Computed values

- the aqueous cleavage of the Nb-N bond of NbO(OH)2-NHNbO(OH)2 (a cluster model of the oxidised surface of a nitride of Nb) by H2O2 (keeping its O-O bond), 3 further explicit waters, etchant at 1 mol/L, a path on which the metal first binds the new group: ωB97M-V/C-PCM//B3LYP-D4 (remark: this method missed its lab check; in ωB97M-V/SMD it lies below a neighboring minimum, so is no barrier from that side; includes the metal's uptake of water; the metal may hold too few waters; forms with a further bridge, which can be much lower, were left out) Gibbs energy of the first transition state relative to the separated reactants (Nb-O forms, 25 °C) -93.0 kJ/mol
- amorphous indium-gallium oxide (2:1 In:Ga), O atom (bonded to 2 In and 2 Ga; 3.01 Å from the defect) at interstitial H (charge -1; as a hydroxyl; nearest metals Ga at 2.4 Å, In at 2.5 Å, In at 2.7 Å, In at 2.7 Å and In at 2.8 Å): r2SCAN (remark: such values missed their lab check; a learned potential made the glass; metals trap two of the electrons, and in HSE06 such forms are almost never as stable as charge +1) quadrupole coupling C_Q of ¹⁷O 2.47 MHz, field-gradient asymmetry η 0.14
- amorphous gallium-zinc oxide (1:5 Ga:Zn), Ga atom (with a share of the trapped electrons; neighbours O at 1.89, 1.92 and 1.94 Å; nearest metal Zn at 2.46 Å; 1.58 Å from the defect) at an O vacancy holding one H (charge -1; as H on metal; the missing O was bonded to 1 Ga and 3 Zn; nearest metals Ga at 1.6 Å, Zn at 1.7 Å, Zn at 2.1 Å, Zn at 2.2 Å and Zn at 3.0 Å): r2SCAN (remark: not checked against measurements; a learned potential made the glass; it may ionize in a larger cell; metals trap two of the electrons, and in HSE06 such forms are almost never as stable as charge +1; without the cell's charged background, about 0.2 eV higher per unit of positive charge; with the core hole its sign may differ) initial-state Ga 1s binding-energy shift (relative to its element's mean in the defect-free film) -0.29 eV, initial-state Ga 1s binding-energy shift (relative to the same atom without the defect) -0.37 eV
- amorphous-phase GeSe, reaction Ge-Ge + HCl → Ge-Cl + H-Ge of one molecule with one Ge-Ge bond, at one 2.58 Å bond picked for a low transition state, with the attacked Ge bonded to 3 Se and 1 Ge, and the leaving Ge to 1 Se and 2 Ge at angles of 93° and 97° to the bond: r²SCAN+rVV10 (remark: a learned potential made the glass) zero-point correction to the energy of the molecule beside the bond before it reacts (relative to the free gas and the empty glass) 0.02 eV
- β-Si₃N₄, C(N)-Si(N) pair, charge -1, spin 1/2, on the N site with 3 Si at a mean 1.73 Å and the N site with 3 Si at a mean 1.73 Å, about C1 symmetry, nucleus: Si with 1 C at 1.95 Å and 3 Si at 2.11 to 2.19 Å, part of the defect, 2.11 Å from the atom with the most spin: PBEsol on HSE06 geometries (remark: this charge is never the stable one) net spin on the atom (in its Voronoi cell) 0.152 electrons
- bare β-Ga2O3(010), ordered monolayer of the thiol C4H10S (R-SH → RS* + H*, R = butyl, H* on a surface anion): optB88-vdW on rev-vdW-DF2 geometries (remark: not checked against measurements; the uncoated surface has a lower, rebuilt form; a small difference, which magnifies errors) reaction energy per added molecule (on going from 1.46 to 2.91 per nm², negative if favourable) -2.3 eV, reaction energy per added molecule (on going from 2.91 to 4.37 per nm², negative if favourable) -1.7 eV
- Ag_Ru substitutional defect in amorphous Ru₇₂B₂₈, mean over sites: r2SCAN (remark: not checked against measurements; a learned potential made the glass; only 2 sites gave a value; sites were chosen for an easy hop of the host's atom) barrier to hop into a neighbouring Ru vacancy 0.45 eV
- HBr/α-Al₂O₃(1-102) adsorption system (0.8 molecules nm⁻², initially clean surface), reaction HBr(g) → HBr(surface, split or whole), 1.22 nm² cell: HSE06//r²SCAN+rVV10 (remark: not checked against measurements) mean reaction energy (from zero up to this coverage) -1.76 eV
- Ru in Fm-3m, in tension along [211], other stresses relaxed: r2SCAN transverse strain (along [01-1], at 1% tensile strain) -0.3 %, transverse strain (along [01-1], at 2.5% tensile strain) -0.8 %, transverse strain (along [01-1], at 5% tensile strain) -1.4 %
- gas-phase oxidative addition Rh(C2H4)Cp + Cl2 → Rh(C2H4)CpCl2: ωB97M-V//ωB97X-D3(BJ) (remark: this method missed its lab check on transition metals' reaction enthalpies) reaction enthalpy at 298 K -309.8 kJ/mol, Gibbs energy of reaction at 100 °C and 1 bar -253.1 kJ/mol, Gibbs energy of reaction at 200 °C and 1 bar -237.8 kJ/mol, Gibbs energy of reaction at 300 °C and 1 bar -222.7 kJ/mol, Gibbs energy of reaction at 400 °C and 1 bar -207.6 kJ/mol
- c-BAs, Mo(B), charge -1: PBEsol (partly with r²SCAN force constants) + T-matrix (remark: not checked against measurements; from a small supercell, whose images affect the defect strongly) lowest resonant phonon-scattering frequency (sharp or broad, from the scattering phase shifts) 2.8 THz
- alpha-quartz SiO2 in P3221, Mg on Si's site next to interstitial Na, charge -1, atom: Mg with 4 O at 1.84 to 1.94 Å and 1 Na at 2.63 Å, part of the defect: PBEsol ΔSCF on r²SCAN geometries (remark: such values missed their lab check, which had only other elements; the frozen core may make Mg's shifts 10 to 20% too large) core-level Mg 2p binding-energy shift (relative to Mg on Si's site at charge -2) 1.29 eV
- a-In–Ga–Zn–O with cation ratio In:Ga:Zn = 2:1:2, In atom (bonded to 5 O at 2.05 to 2.36 Å), defect-free, quenched sample 5: r²SCAN with semicore states (remark: such values missed their lab check, which had only other elements; a learned potential made the glass) quadrupole coupling C_Q of ¹¹⁵In 213 MHz
- underdense amorphous InGaZnO₄ of density 5.24 g/cm³, O atom (bonded to 1 In, 1 Ga and 1 Zn; 3.02 Å from the defect) at an O vacancy with one H 2.8 Å away (charge -1; as H on metal; the missing O was bonded to 2 Ga and 2 Zn; the metals nearest to the vacant site are Ga at 1.5 Å, Ga at 1.6 Å, Zn at 2.5 Å, Zn at 2.8 Å and Ga at 3.6 Å): r2SCAN (remark: not checked against measurements; a learned potential made the glass; metals trap two of the electrons, and in HSE06 such forms are almost never as stable as charge +1; without the cell's charged background, about 0.2 eV higher per unit of positive charge; with the core hole its sign may differ) initial-state O 1s binding-energy shift (relative to its element's mean in the defect-free film) -0.10 eV, initial-state O 1s binding-energy shift (relative to the same atom without the defect) -0.35 eV
- diamond cubic Si, Au(Si)-N(Si) pair, net spin 2 μB at charge 0 and 1 μB at charge -1: DD-r²SCAN (remark: the spin is unsure; such values missed their lab check) emission width at 0 K (electron capture at charge 0) 0.10 eV, emission width at 0 K (hole capture at charge -1) 0.12 eV
- zincite (ZnO), Te(O), in its lowest form at each charge: DD-r²SCAN (remark: not checked against measurements) transition level above valence band (+1/0) 1.29 eV, pressure coefficient of the transition level's height above the valence band (+1/0) -6 meV/GPa, pressure coefficient of the transition level's depth below the conduction band (+1/0) 22 meV/GPa
- hydroxylated m-ZrO₂(001) at a bridging OH coverage of 7.5 nm⁻², C atom (in C5H7O2; bonded to H and 2 C) of reacted acetylacetone (enol) (split into C5H7O2 (on Zr) and H (on O)), coverage 0.93 per nm²: r²SCAN ΔSCF on r²SCAN+rVV10 geometries (remark: not checked against measurements; other products may be lower) core-level C 1s binding-energy shift (relative to C bonded to H and 2 C in gaseous Hacac) -1.19 eV, initial-state part of the C 1s shift (relative to C bonded to H and 2 C in gaseous Hacac) 0.02 eV, final-state (screening) part of the C 1s shift (relative to C bonded to H and 2 C in gaseous Hacac) -1.21 eV
- a shorted capacitor of wurtzite Al0.67Sc0.33N (0001) on Pt(111) and under W-ended WN(0001), 8 cation planes thick, ordered alloy with zigzag chains of the rarer cation, fcc Pt and NiAs-type WN strained to fit the film, abrupt single-domain model, polarized away from the top interface: RPBE on r²SCAN+rVV10 geometries (remark: the same calculation in HSE06 missed its lab check) electron barrier (interface that the polarization points away from) 0.63 eV, electron barrier (interface that the polarization points toward) 2.01 eV, hole barrier (interface that the polarization points away from) 2.43 eV, hole barrier (interface that the polarization points toward) 1.05 eV
- Hf_Ti substitutional defect in amorphous Ru₅₀Ti₅₀, mean over sites: r2SCAN (remark: a learned potential made the glass) Bader charge of Hf 1.35 e, Bader volume of Hf 13.3 Å³, magnetic moment of Hf 0 μB, distance from Hf to its nearest atom 2.57 Å
- H-decorated C_O defect in the near-interface region of a-Al₂O₃ on bixbyite In₂O₃(001), 6.2 Å into the bixbyite In2O3 from interface 1: TASK (remark: one site in one model; includes a wider rearrangement of the stack; the same calculation in HSE06 missed its lab check) transition level above valence band of bixbyite In2O3 (+3/-1) 1.67 eV
- Ag diffusion along the coincidence interface of Cu(111) with bcc Ta(110), matched at 14:10 surface cells, rotated by 10.2°, Ta strained by 3.1% and -2.7%: RPBE (remark: the same calculation in r2SCAN missed its lab check; an idealized interface) migration barrier of the pair of substitutional Ag and a vacancy on Cu sites (along [-101]) 0.86 eV, migration barrier of the pair of substitutional Ag and a vacancy on Cu sites (along [1-21]) 0.86 eV
- Co(Me-amd)2 adsorbed on Si-terminated CoSi2(111) precovered with 8.1 Cl per nm², 1.49 nm² cell, Me-amd: N,N'-dimethylacetamidinate: RPBE//rev-vdW-DF2 (remark: the same calculation in rev-vdW-DF2 missed its lab check on clean surfaces; the surface itself rearranges; includes a transfer of charge that depends on the cell, and is probably overstated; it binds differently on the clean surface) change in adsorption energy from the clean surface (positive if weaker) 1.27 eV
- gaseous InMe(NMe2), name: (dimethylamido)(methyl)indium: binary-encounter-Bethe (BEB) theory on G0W0 levels//ωB97X-D3(BJ) (remark: not checked against measurements) total electron-impact ionization cross section at 8 eV 0.124 Å², total electron-impact ionization cross section at 10 eV 0.874 Å², total electron-impact ionization cross section at 12 eV 1.76 Å², total electron-impact ionization cross section at 15 eV 3.53 Å², total electron-impact ionization cross section at 20 eV 7.19 Å², total electron-impact ionization cross section at 30 eV 12.3 Å²
- N-on-O substitution close to the Al₂O₃/Al₀.₂₅Ga₀.₇₅N(0001) heterointerface, 1.7 Å into the amorphous Al2O3 from interface 2, the N face, (000-1), of Al0.25Ga0.75N against Al2O3, at a site bonded to 3 Al, Fermi level at the VBM of Al0.25Ga0.75N, against N2 molecules and O2 molecules: r2SCAN (remark: one site in one model; not checked against measurements) formation energy (charge +1) 5.47 eV, formation energy (charge 0) 5.16 eV
- Sb/Pt(100), single adatom at a close-packed step: PBEsol (remark: not checked against measurements) adsorption energy at the step's foot, from the free atom (negative if bound) -5.895 eV
- a-HfO₂ on a-In₂O₃, O vacancy with 2 La in place of 2 Hf beside it (charge +2; 1.5 Å into the amorphous HfO2 from the interface; nearest its centre are La at 1.7 Å, La at 1.7 Å and O at 2.1 Å) in a stack: PBEsol on HSE06 geometries (remark: atoms' shifts narrowly missed their lab check; one small model of the interface; includes a wider rearrangement of the stack) initial-state O 1s binding-energy shift caused by the defect (one atom 2.1 Å from the defect's centre) -0.36 eV, initial-state O 1s binding-energy shift caused by the defect (one atom 2.2 Å from the defect's centre) 0.47 eV, initial-state O 1s binding-energy shift caused by the defect (one atom 2.4 Å from the defect's centre) -0.06 eV, initial-state O 1s binding-energy shift caused by the defect (one atom 2.9 Å from the defect's centre) -0.01 eV, initial-state O 1s binding-energy shift caused by the defect (one atom 3.0 Å from the defect's centre) 0.75 eV, initial-state O 1s binding-energy shift caused by the defect (one atom 3.1 Å from the defect's centre) 0.41 eV
- reaction Al(N(CH3)2)2I* → Al(N(CH3)2)I* + N(CH3)2* on Al-terminated D023-ZrAl3(110): RPBE//rev-vdW-DF2 (remark: this method puts whole depositions too far uphill) reaction energy (each species adsorbed separately) -0.57 eV
- SiH₃N(CH₃)₂* dissociation into SiH₂N(CH₃)₂* and H* on the Si-terminated (112) surface of tetragonal MoSi₂ with 5.6 preadsorbed I atoms per nm², 1.24 nm² cell: optB88-vdW//rev-vdW-DF2 (remark: the same calculation in rev-vdW-DF2 missed its lab check on clean surfaces' barriers; the surface itself rearranges; the layer rearranges into a higher form than its reference, and a lower one may exist; the search may have missed a lower arrangement of the layer; it binds differently on the clean surface) energy of the transition state less that on the clean surface, both relative to the gas 1.01 eV
- Ni₂Si in No. 62, Mo(Ni), the lowest of the inequivalent sites: RPBE on r²SCAN geometries (remark: not checked against measurements) solution energy (against bulk Mo and bulk Ni) 0.83 eV
- TaN in P-6m2, free-standing 3.03 nm thick (0001) film, 21 atomic layers, both faces Ta-terminated: RPBE on rescaled r²SCAN geometries (remark: functionals differ widely on its moments) largest atomic magnetic moment 0.00 μB
- bixbyite In₂O₃ in No. 206, Mg(In)-N(O) pair, charge +2, spin 1, on the In site with 6 O at a mean 2.19 Å, about C1 symmetry: PBEsol on HSE06 geometries net spin on all the In atoms 0.07 electrons, net spin on all the Mg atoms 0.01 electrons, net spin on all the N atoms 1.14 electrons, net spin on all the O atoms 0.78 electrons
- hexagonal La₂O₃, clean (0001) surface, ordered monolayer of the carboxylic acid C13H26O2 (R-COOH → RCOO* + H*, R = dodecyl, H* on a surface anion), 3.74 molecules per nm², 2 per cell: rev-vdW-DF2 (remark: this kind of calculation missed its lab check; includes a rearrangement of the surface) monolayer thickness (from the uncoated surface's top atom to the molecules', not counting H) 11.5 Å